## clean copper (111) surface, reaction C8H18O3P* → C8H17* + HO3P* at a full inhibitor layer of octylphosphonic acid (bound by OctPO3H2 → PC8H18O3* + ½ H2; 5.4 per nm²), 1.48 nm² cell
optB88-vdW//r2SCAN+rVV10 results
remark: r2SCAN+rVV10 missed its lab check on layers' densities and losses; other bonds change too; the products may lie far above their lowest places
reaction energy (to the adsorbed products): 2.37 eV

## hydroxylated monoclinic ZrO2(-111), with 4.5 bridging OH per nm², carrying the product of O-H* + MoCp2H2 → O-MoH2(C5H5)* + CpH, reaction MoH2(C5H5)* + H2 → MoH3* + CpH, 1.33 nm² cell
rev-vdW-DF2//r2SCAN+rVV10 results
remark: not checked against measurements
reaction energy (from the separated reactants to the adsorbed products): 0.17 eV
reaction energy (from the separated reactants to the separated products): 1.71 eV
desorption energy of the gaseous product: 1.54 eV

## amorphous Al2O3 with 7.2 OH/nm², reaction O-H* + MoO2Cl2 → O-MoO2Cl* + HCl at a full inhibitor layer of pinacolborane (bound by HBpin + H* → BC6H12O2* + H2; 2.7 per nm²), 1.11 nm² cell
rev-vdW-DF2//r2SCAN+rVV10 results
remark: not checked against measurements; one patch of a glass that a learned potential made; the slab has a lower form
reaction energy (from the separated reactants to the adsorbed products): 0.27 eV
reaction energy (from the separated reactants to the separated products): 0.30 eV

## bare Mo(110), reaction [C4H9S]* + MoO2Cl2 → Cl* + [C4H9S]MoO2Cl* at a full inhibitor layer of butanethiol (bound by BuSH → C4H9S* + ½ H2; 5.9 per nm²), less one molecule per cell,, 1.54 nm² cell
optB88-vdW//r2SCAN+rVV10 results
remark: not checked against measurements
reaction energy (from the separated reactants to the adsorbed products): -3.00 eV
reaction energy (from the separated reactants to the separated products): 1.16 eV

## amorphous Ta2O5 with 4.7 OH per nm², carrying the product of O-H* + Mo(C6H6)2 → O-Mo(C6H6)(C6H6·H)*, reaction Mo(C6H6)(C6H6·H)* + H2 → MoH(C6H6)(C6H6·H)* + H* (with that H on an atom that held the fragment), 1.27 nm² cell
optB88-vdW//r2SCAN+rVV10 results
remark: not checked against measurements; a product has no bond to the surface, and might desorb; one patch of a glass that a learned potential made; other bonds change too; the slab has a lower form
reaction energy (from the separated reactants to the adsorbed products): 0.07 eV

## bare cubic TaN(100), distorted, reaction HfCp(OMe)3 → C8H13HfO3* + H* (by C-H scission, on the surface's metal atoms; HfCp(OMe)3 = (cyclopentadienyl)trimethoxohafnium), 1.54 nm² cell
r2SCAN+rVV10 results
remark: not checked against measurements; a structure isn't fully relaxed; its electronic state is in doubt; the ideal slab's distortion is peculiar to this cell
reaction energy (from the separated reactants to the adsorbed products): -4.86 eV

## clean cobalt (0001) surface, reaction RuCp2 → C10H9Ru* + H* (by C-H scission; RuCp2 = bis(cyclopentadienyl)ruthenium), 0.84 nm² cell
RPBE//r2SCAN+rVV10 results
remark: not checked against measurements
reaction energy (from the separated reactants to the adsorbed products, with the surface annealed): 1.24 eV

## hydroxylated SiO2(101) in the α-cristobalite phase with 4.9 single (Q³) silanol sites per nm², reaction O-H* + HfCl4 → O-HfCl3* + HCl at a full inhibitor layer of (dimethylamino)trimethylsilane (bound by SiMe3(NMe2) + H* → SiC3H9* + C2H7N; 2.5 per nm²), less one molecule per cell,, 1.63 nm² cell
ωB97M-V//r2SCAN+rVV10 results
remark: not checked against measurements
reaction energy (from the separated reactants to the separated products): -0.29 eV

## Cu2O(100) with 5.6 bridging OH per nm² (a model of copper's native oxide), carrying the product of O-H* + CoCp2 → O-Co(C5H5)* + CpH, reaction Co(C5H5)* + H2 → CoH(C5H5)* + H* (with that H on an atom that held the fragment), 1.43 nm² cell
rev-vdW-DF2//r2SCAN+rVV10 results
remark: not checked against measurements; the precursor's own reaction is doubtful
reaction energy (from the separated reactants to the adsorbed products, with the surface annealed): -0.87 eV

## bare TiN(100), reaction 2 C2H5S* → C4H10S* + S* at a full inhibitor layer of ethanethiol (bound by EtSH → C2H5S* + ½ H2; 5.0 per nm²), 1.78 nm² cell
RPBE//r2SCAN+rVV10 results
remark: r2SCAN+rVV10 missed its lab check on layers' densities and losses; other bonds change too; the products may lie far above their lowest places
reaction energy (to the adsorbed products): 0.55 eV

## amorphous HfO2 with 6.7 OH/nm², reaction GaCl3 → GaCl2* + Cl* at a full inhibitor layer of aniline (bound by aniline + OH* → C6H6N* + H2O; 4.2 per nm²), 1.19 nm² cell
r2SCAN+rVV10 results
remark: not checked against measurements; one patch of a glass that a learned potential made
reaction energy (from the separated reactants to the adsorbed products): -0.37 eV

## amorphous WO3 with 4.1 OH per nm² (a model of tungsten's native oxide), reaction O-H* + MoO2Cl2 → O-MoO2Cl* + HCl at a full inhibitor layer of 3-hexyne (bound by hexyne + H* → C6H11*; 2.7 per nm²), 1.46 nm² cell
r2SCAN+rVV10 results
remark: not checked against measurements; one patch of a glass that a learned potential made
reaction energy (from the separated reactants to the adsorbed products): 0.59 eV
reaction energy (from the separated reactants to the separated products): 0.89 eV

## OH-terminated 4H-SiC(0001) (one OH per surface Si atom), reaction Mo(PhEt)2 → Mo(PhEt)* + PhEt (Mo(PhEt)2 = bis(ethylbenzene)molybdenum), 0.98 nm² cell
rev-vdW-DF2//r2SCAN+rVV10 results
remark: not checked against measurements; on the hexagonally stacked one of this polytype's two terraces
reaction energy (from the separated reactants to the separated products): 1.20 eV

## a-MoO3 with 4.1 OH/nm² (Mo native oxide model), reaction C6H11O* + H2O → C6H12O + OH* at a full inhibitor layer of 3-hexyne (bound by hexyne + H* → C6H11*; 2.7 per nm²), 1.46 nm² cell
r2SCAN+rVV10 results
remark: this method missed its lab check on layers' densities and losses; one patch of a glass that a learned potential made; the reference surface relaxed to a lower form
reaction energy (from the separated reactants to the adsorbed products): -0.12 eV
reaction energy (from the separated reactants to the separated products): 0.58 eV
desorption energy of the gaseous product: 0.70 eV

## Si(100)(2×1) saturated with one OH/H pair per dimer (all OH on one side of the row), reaction Si-H* + Hf(NEtMe)4 → Si-Hf(NEtMe)3* + HNEtMe (Hf(NEtMe)4 = tetrakis(ethylmethylamido)hafnium), 1.18 nm² cell
HSE06-D3(BJ)//r2SCAN+rVV10 results
remark: not checked against measurements
reaction energy (from the separated reactants to the adsorbed products): -0.80 eV
reaction energy (from the separated reactants to the separated products): -0.42 eV
desorption energy of the gaseous product: 0.37 eV

## bare Ru(0001), reaction [C4H7O]* + MoO2Cl2 → Cl* + [C4H7O]MoO2Cl* at a full inhibitor layer of butanal (bound by butanal → C4H7O* + ½ H2; 3.8 per nm²), 1.57 nm² cell
optB88-vdW//r2SCAN+rVV10 results
remark: not checked against measurements
reaction energy (from the separated reactants to the adsorbed products): -1.92 eV

## bare TiC(100), reaction HfCp(NMe2)3 → Hf(NMe2)3* + C5H5* (HfCp(NMe2)3 = (cyclopentadienyl)tris(dimethylamido)hafnium), 1.21 nm² cell
rev-vdW-DF2//r2SCAN+rVV10 results
remark: not checked against measurements
reaction energy (from the separated reactants to the adsorbed products, with the surface annealed): -0.82 eV

## amorphous-like RuO2 layer on Ru(0001) with 3.8 surface OH per nm² (modelling Ru's native oxide), reaction O-H* + Hf(NMe2)4 → O-Hf(NMe2)3* + HNMe2 (Hf(NMe2)4 = tetrakis(dimethylamido)hafnium) at a full inhibitor layer of bis(dimethylamino)dimethylsilane (bound by SiMe2(NMe2)2 + H* → SiC4H12N* + C2H7N; 1.9 per nm²), less one molecule per cell,, 1.57 nm² cell
r2SCAN+rVV10 results
remark: not checked against measurements; one patch of a glass that a learned potential made
reaction energy (from the separated reactants to the separated products): -2.44 eV

## amorphous Si3N4 with 4.3 NH2 and 4.3 NH per 100 Å² of surface, reaction [C9H21NO3Si]H* + Ru(EtCp)2 → [C9H21NO3Si]Ru(EtCp)* + EtCpH (Ru(EtCp)2 = bis(ethylcyclopentadienyl)ruthenium) at a full inhibitor layer of (3-aminopropyl)triethoxysilane (bound by APTES → SiC9H22NO3* + H*; 1.7 per nm²), 1.16 nm² cell
ωB97M-V//r2SCAN+rVV10 results
remark: not checked against measurements; a spectator ligand has slipped on or left its metal; its edge-sharing tetrahedra may be unusually reactive; one patch of a glass that a learned potential made; the reference layer relaxed to a lower form; the slab has a lower form
reaction energy (from the separated reactants to the adsorbed products): 3.14 eV

## bare Pt(111), reaction C4H10O3P* + H2O → BuPO3H2 + OH* at a full inhibitor layer of butylphosphonic acid (bound by BuPO3H2 → PC4H10O3* + ½ H2; 4.8 per nm²), 1.67 nm² cell
rev-vdW-DF2//r2SCAN+rVV10 results
remark: r2SCAN+rVV10 missed its lab check on layers' densities and losses; other bonds change too
reaction energy (from the separated reactants to the separated products): 2.33 eV
desorption energy of the gaseous product: 1.59 eV

## bare W(110), reaction [C3H5O]* + MoCl5 → Cl* + [C3H5O]MoCl4 at a full inhibitor layer of acetone (bound by acetone → C3H5O* + ½ H2; 4.7 per nm²), 1.48 nm² cell
optB88-vdW//r2SCAN+rVV10 results
remark: not checked against measurements
reaction energy (from the separated reactants to the adsorbed products): -1.61 eV
reaction energy (from the separated reactants to the separated products): 0.10 eV

## clean iridium (111) surface, reaction Ru(EtCp)2 → Ru(EtCp)* + EtCp* (Ru(EtCp)2 = bis(ethylcyclopentadienyl)ruthenium) at a full inhibitor layer of aniline (bound by aniline → aniline*; 1.3 per nm²), less one molecule per cell,, 1.59 nm² cell
optB88-vdW//r2SCAN+rVV10 results
remark: not checked against measurements
reaction energy (from the separated reactants to the adsorbed products): -2.65 eV

## bare CoSi2(111), ending in a Si-Co-Si trilayer, reaction HfCl4 → HfCl3* + Cl* at a full inhibitor layer of (dimethylamino)trimethylsilane (bound by SiMe3(NMe2) → SiC5H14N* + H*; 2.7 per nm²), less one molecule per cell,, 1.10 nm² cell
rev-vdW-DF2//r2SCAN+rVV10 results
remark: not checked against measurements
reaction energy (from the separated reactants to the adsorbed products): -0.78 eV

## H-terminated Ge(100)-(2×1), one H per surface dimer atom, reaction Ge-H* + Si2H6 → Ge-SiH2(SiH3)* + H2, 1.28 nm² cell
rev-vdW-DF2//r2SCAN+rVV10 results
remark: not checked against measurements; other bonds change too
reaction energy (from the separated reactants to the adsorbed products): -0.51 eV
reaction energy (from the separated reactants to the separated products): -0.47 eV
desorption energy of the gaseous product: 0.04 eV